Calculated properties

formula  space group  case  functional  remark  result
alpha-tellurium dioxide  -  Se substitutional on O (SeO)  HSE06  -  Se–Te nearest-neighbour bond length for charge -2 2.48 Å; off-center displacement of Se (charge state -2) 0.43 Å
amorphous phase of Y2Si2O7  -  one H2O molecule, saddle point at a single cell's diffusion bottleneck, whose center is 1.81 Å from the closest atom of the guest-free glass, closest contact d(H–O) = 1.35 Å  r2SCAN+rVV10  a learned potential made the glass; bonds of the glass change; for the intact gas, which may also react with the glass; the gas reacts beyond the saddle; a lower path may be missing  highest harmonic frequency of the guest (host atoms fixed) 2320 cm^-1; 2nd highest harmonic eigenfrequency of the guest with the glass immobilised 1770 cm^-1; 3rd highest harmonic frequency of the guest (host atoms fixed) 1650 cm^-1; 4th highest harmonic frequency of the guest (host atoms fixed) 1340 cm^-1; 5th highest harmonic frequency of the guest (host atoms fixed) 1140 cm^-1; 6th highest harmonic frequency of the guest (host atoms fixed) 1070 cm^-1
Si2N2O (disilicon dinitride oxide)  -  primary knock-on nitrogen atom, sinoite structure, axes c < b < a, PKA bonded to 3 Si, 200-atom supercell, 0 K, recoil about 3° off [010] and 26° from the nearest bond direction, impact parameter 0.6 Å to the N atom 2.8 Å ahead, single trajectory at 27.1 eV PKA energy  RPBE on r2SCAN geometries  not checked against measurements  stored defect energy after relaxation 6.65 eV
Ge impurity at the coincidence-matched Cu(111)/bilayer-graphene heterointerface  -  1 solute per 0.66 nm², 12:13 surface-cell coincidence, twist 16.1°, graphene strain -1.5% and -1.5%  r2SCAN+rVV10  the same calculation in r2SCAN missed its lab check; an idealized interface, with no sites tried inside the graphene  Rice-Wang work-of-separation change ΔW_sep per segregated atom ending up on the exposed graphene (positive if strengthening) 4.31 eV; per-area change in the work of separation for a solute on the graphene fracture surface 1.05 J/m^2
amorphous indium zinc oxide (1:3 In:Zn) with one O replaced by F  -  at the oxygen position bound to zinc at 1.93, 2.02 and 2.03 Å and to indium at 2.11 Å before defect formation  HSE06  a learned potential made the glass; not checked against measurements; one site in one model  Fermi level, counted upwards from the conduction band minimum, at which the ion takes two electrons and parts into a neutral O vacancy and a distant ion (charge +1) 0.73 eV
beta-silicon nitride  -  Si-Si pair (SiN–SiN), charge -1, spin 1/2, on the N site with 3 Si at a mean 1.73 Å and the N site with 3 Si at a mean 1.73 Å, about C1 symmetry, nucleus: N with 3 Si at 1.69 to 1.77 Å, 1.77 Å from the atom with the most spin  HSE06  this charge is never the stable one  isotropic hyperfine parameter A_iso of ¹⁴N 38.7 MHz; dipolar hyperfine coupling T of ¹⁴N (A∥ = A_iso + 2T) 5.43 MHz; e²Qq/h (¹⁴N) -1.31 MHz; EFG asymmetry parameter η 0.66; site spin magnetisation (Voronoi-cell integration) 0.124 electrons; local s-channel spin population (PAW-sphere projection) 0.013 electrons
gaseous MoF5(hmds)  -  name: (bis(trimethylsilyl)amido)pentafluoromolybdenum  ωB97M-V//ωB97X-D3(BJ)  not checked against measurements; far from the other functionals  vertical detachment energy of the anion 4.34 eV
hydroxylated α-cristobalite SiO2(101) (single silanols, 4.9 OH/nm²)  -  band of the Ga-O stretch of O bonded to Ga and Hf (mixed with the bend of OH bonded to Hf; the lower in wavenumber of 2 such; 2 modes per cell) at the reacting site after the step Hf-O-H* + GaMe3 → Hf-O-GaMe2* + CH4 (earlier: HfCl4 binds at O-H and loses Cl as HCl, then H2O replaces the grafted group's Cl with OH, releasing HCl (three times)), 1.6 nm² per periodic cell  rev-vdW-DF2  such values missed their lab check in r2SCAN+rVV10; the product may have lower forms; less sure, as it couples to atoms that were held  intensity-weighted average harmonic wavenumber 487 cm^-1
α-alumina  -  As substitutional on O (AsO), total spin moment of 0 μB in the +5 charge state and 1 μB in the +4 charge state  r2SCAN  it has rearranged away from the named sites; an unsure charge correction; such barriers missed their lab check, and real ones can be far lower  classical hole capture barrier at charge +4 from the configuration coordinate diagram 0.01 eV; Marcus hole-capture barrier, q = +4 0.01 eV
interstitial Ti in organosilicate glass (SiCOH) with a CH3/Si ratio of 2/3  -  defect charge +1, energetically preferred site of each cell, arithmetic mean over cells  r2SCAN  this method missed its lab check; the glass is a bond-switching model  d_min(Ti–X), X = any neighbouring atom 1.77 Å
5-atom Mo cluster on the bare m-ZrO2(-111) surface  -  before reaction with the surface  r2SCAN+rVV10  this method missed its lab check  flat-lying to heaped or upright conversion energy -0.86 eV
orthorhombic HfO2 (hafnium oxide)  No. 29  La substitutional on Hf (LaHf), charge +2, spin 3/2, about C1 symmetry, nucleus: O with 3 Hf at 2.14 to 2.27 Å and 1 O at 2.29 Å, with the most spin  HSE06  a lower, rearranged state exists; the ground state is unsure; the defect's images may have set the spin's place; the electron may be partly the host's own  net p-electron spin within the atom's projector augmented-wave sphere 0.510 electrons
a-In-Zn-O (cation ratio In:Zn = 1:2)  -  O atom (bonded to 4 Zn; 3.05 Å from the defect) at an O vacancy (charge 0; the missing O was bonded to 2 In and 2 Zn; nearest metals In at 1.8 Å, Zn at 1.8 Å, Zn at 2.5 Å, In at 2.7 Å and Zn at 3.1 Å)  r2SCAN  not checked against measurements; a learned potential made the glass; with the core hole its sign may differ  O 1s BE shift (initial state only) vs. mean O BE of the defect-free film 0.32 eV; initial-state O 1s core-level binding energy shift relative to the same atom in the defect-free structure 0.07 eV
CHCCC(ads) on RuAl(110) with Al/Ru termination  -  -  r2SCAN+rVV10//rev-vdW-DF2  the same calculation in rev-vdW-DF2 missed its lab check; the slab's lower magnetic state isn't used  formation energy referenced to gas-phase CH4 and H2 5.91 eV
Al(CH3CH(CH2)CH3)2(iPr-amd) adsorbed on Al/Cu-terminated θ-CuAl2(101)  -  iPr-amd: N,N'-diisopropylacetamidinate  rev-vdW-DF2  this method missed its lab check  adsorption energy, with more negative values meaning stronger binding -1.16 eV; formation energy w.r.t. Al(s) + CH4(g) + NH3(g) + H2(g) 9.34 eV
GaAs (gallium arsenide)  -  Be-Sn pair (BeGa–SnGa), charge state 0, Cs symmetry  RPBE at r2SCAN's lattice  -  average distance between the defect Be and its 4 neighbouring As atoms in a supercell of 64 lattice sites sampled at a single k-point 2.260 Å